Computed values

Q: What does LDA give for YHfPt4Al2 (P-6m2)?
A: The density of states within about 0.2 eV of the Fermi energy is 0.534 states/eV per atom.

Q: What does HSE03+SOC give for orthorhombic Mo4AlPt3 (Amm2, orthorhombic)?
A: The density of states within about 0.2 eV of the Fermi energy is 0.483 states/eV per atom.

Q: What does AM05 give for tetragonal BaAuSn3 (I4mm, tetragonal)?
A: The density of states within about 0.2 eV of the Fermi energy is 0.262 states/eV per atom.

Task: estimate the HSE06 result for Er4PSb3 (Cmmm).
Answer: density of states within about 0.2 eV of the Fermi energy 0.121 states/eV per atom, near-EF spin polarization 2.89 % and largest atomic spin magnetic moment 2.981 μ_B

Task: estimate the r2SCAN result for tetragonal Zr3Au2Cd (P4/mmm, tetragonal) (same cell size and shape as Zr3Au2In).
Answer: density of states within about 0.2 eV of the Fermi energy 1.091 states/eV per atom, ħω_p (directional average) 5.684 eV, in-plane Drude plasma frequency 5.949 eV, Drude plasma frequency for light polarized along c 5.113 eV, bulk resistivity × MFP, directional mean 7.951 10⁻¹⁶ Ω m² and (ρλ)_ab 6.919 10⁻¹⁶ Ω m²

Q: What does r²SCAN+SOC give for Sc4SnN2Se (P-6m2) (on the lattice of Sc4SnC2Se)?
A: The density of states within about 0.2 eV of the Fermi energy is 0.384 states/eV per atom.

Q: What does PBEsol give for Ti3Mo3Au2 (R32)?
A: The density of states within about 0.2 eV of the Fermi energy is 1.013 states/eV per atom, the isotropic shear modulus μ (Hill approximation) is 82.39 GPa, the aggregate Young's modulus Y (VRH) is 217.6 GPa, the second-order elastic constant C11 is 319.8 GPa, the second-order elastic constant C12 is 155.7 GPa and the second-order elastic constant C13 is 146.9 GPa.

Task: estimate the HSE06 result for tetragonal HfV2 (I4/mmm, tetragonal).
Answer: density of states within about 0.2 eV of the Fermi energy 0.707 states/eV per atom and average electron speed at the Fermi level 3.323 10⁵ m/s

Q: What does HSE06 give for orthorhombic LaAg (Cmcm, orthorhombic)?
A: The density of states within about 0.2 eV of the Fermi energy is 0.718 states/eV per atom and the average electron speed at the Fermi level is 3.135 10⁵ m/s.

Q: What does HSE06 give for MgTaPt2 (P4/mmm)?
A: The density of states within about 0.2 eV of the Fermi energy is 0.275 states/eV per atom, the average electron speed at the Fermi level is 7.769 10⁵ m/s, the isotropic shear modulus μ (Hill approximation) is 100.1 GPa, the aggregate Young's modulus Y (VRH) is 252.4 GPa, the Voigt-Reuss-Hill Poisson ratio ν_VRH is 0.261 and the longitudinal wave speed cL in a polycrystal is 4.447 km s⁻¹.

Task: estimate the PBEsol+SOC result for tetragonal ScTiRh (P4/nmm, tetragonal) (same cell size and shape as ScTiCu).
Answer: density of states within about 0.2 eV of the Fermi energy 1.111 states/eV per atom

Q: What does PBEsol give for hexagonal AuNiO2 (P6_3/mmc, hexagonal)?
A: The density of states within about 0.2 eV of the Fermi energy is 0.523 states/eV per atom, the near-EF spin polarization is 60.38 % and the largest atomic spin magnetic moment is 0.696 μ_B.

Task: estimate the optB88-vdW result for orthorhombic V6MoW3 (Amm2, orthorhombic) (same cell size and shape as Nb6MoW3).
Answer: density of states within about 0.2 eV of the Fermi energy 1.318 states/eV per atom

Task: estimate the HISS result for Sr2Si3Al5 (P-4m2) (remark: doubtful).
Answer: density of states within about 0.2 eV of the Fermi energy 0.312 states/eV per atom

Q: What does WC give for tetragonal IrPd3Cu4 (P4/mmm, tetragonal) (same cell size and shape as IrPd3Zn4)?
A: The density of states within about 0.2 eV of the Fermi energy is 1.278 states/eV per atom.

Q: What does BEEF-vdW give for tetragonal AgZr2Al (P4/mmm, tetragonal)?
A: The density of states within about 0.2 eV of the Fermi energy is 0.891 states/eV per atom, the average electron speed at the Fermi level is 3.338 10⁵ m/s, the isotropic shear modulus μ (Hill approximation) is 44.29 GPa, the aggregate Young's modulus Y (VRH) is 116.1 GPa, the second-order elastic constant C11 is 137.7 GPa and the second-order elastic constant C12 is 80.39 GPa.

Task: estimate the rSCAN result for TiAuAg2 (I4/mmm) (remark: doubtful: it relaxed to a cell whose proportions differ from the given one's by over 8%).
Answer: density of states within about 0.2 eV of the Fermi energy 0.750 states/eV per atom, average electron speed at the Fermi level 3.251 10⁵ m/s, near-EF spin polarization 53.73 % and largest atomic spin magnetic moment 1.021 μ_B

Task: estimate the vdW-DF-cx result for Mg2NiN2 (C2/m).
Answer: density of states within about 0.2 eV of the Fermi energy 0.215 states/eV per atom

Q: What does r²SCAN+rVV10 give for hexagonal HfTa2 (P-62m, hexagonal)?
A: The density of states within about 0.2 eV of the Fermi energy is 1.348 states/eV per atom.

Q: What does SCAN give for cubic MnIrCoGe (F-43m, cubic) (pressurized to 9 GPa)?
A: The density of states within about 0.2 eV of the Fermi energy is 0.238 states/eV per atom, the average electron speed at the Fermi level is 6.097 10⁵ m/s, the near-EF spin polarization is 95.59 % and the largest atomic spin magnetic moment is 3.430 μ_B.

Task: estimate the OFR2 result for Ti2MoGeSi5 (C2).
Answer: density of states within about 0.2 eV of the Fermi energy 0.293 states/eV per atom

Task: estimate the PBEsol result for orthorhombic WNi2 (Immm, orthorhombic) (same cell size and shape as WPt2).
Answer: density of states within about 0.2 eV of the Fermi energy 0.819 states/eV per atom and average electron speed at the Fermi level 3.357 10⁵ m/s

Task: estimate the AM05 result for orthorhombic ZrPtGeSi (Pmn2_1, orthorhombic).
Answer: density of states within about 0.2 eV of the Fermi energy 0.258 states/eV per atom

Task: estimate the optB88-vdW result for trigonal Mo2C (P-3m1, trigonal).
Answer: density of states within about 0.2 eV of the Fermi energy 0.507 states/eV per atom and average electron speed at the Fermi level 6.081 10⁵ m/s